Simulation summary

Compound  Space group  System  Method  Remark  Result
rhombohedral ordered Sn0.5Ge0.5  R-3m, rhombohedral  +0.75% axial strain in the [11-20] direction  DFT-PBE  -  DOS near EF (about ±0.2 eV) 0.059 states/eV per atom; strain energy per atom 0.333 meV per atom; uniaxial stress σ (positive in tension) 0.539 GPa
Cu2Cr2PAs  P4mm  +3.6% shear strain between [110] and [001]  DFT-PBEsol  -  net magnetization 0.03 Bohr magnetons per atom
stannite-type Cu2ZnGeTe4  -  under uniaxial strain of +3% in the [001] direction, other dimensions fixed  PET-OMat-S (machine-learned potential)  -  strain energy per atom 4.978 meV per atom; uniaxial stress σ (positive in tension) 1.875 GPa
trigonal ordered Mg0.25Hg0.25Zn0.5S  P3m1, trigonal  P3m1-type order, 10% pairs of dissimilar atoms  DFT-PBE  -  ΔHf -0.77 eV/atom
trigonal Sc2InN3  P-3m1, trigonal  -  DFT (LDA)  -  mean atomic volume 11.4 Å3/atom
C15 ZrMo2  Fd-3m  -  DFT (LDA)  -  DOS near EF (about ±0.2 eV) 0.534 states/eV per atom
LuYSn6  P4/mmm  -  DFT (r2SCAN)  -  calculated energy gap 0.00 eV
rhombohedral ordered HgS0.2Se0.4Te0.4  R3m, rhombohedral  -  Stillinger-Weber (force field)  without LO-TO splitting  highest Γ-point phonon frequency 325 cm^-1